First-principles data

| compound | space group | system | theory | remark | result |
|---|---|---|---|---|---|
| zinc-blende GaAs | F-43m | Si on As's site next to a vacancy of Ga, in its lowest form at each charge | HSE06 hybrid DFT | the pair may not be bound; it may have changed its form | E_v-referenced -2/-3 charge-state transition energy at -2% biaxial strain in the (001) plane, most favourable orientation 1.178 eV |
| Ge | - | point defect Ag_{Ge}, global-minimum configuration found for each charge state | HSE06 hybrid DFT | the spin is unsure; a charge isn't stable at this strain | E_v-referenced 0/-1 charge-state transition energy at -2% biaxial strain in the (001) plane, most favourable orientation 0.063 eV; E_v-referenced 0/-1 charge-state transition energy at +2% biaxial strain in the (001) plane, most favourable orientation -0.077 eV |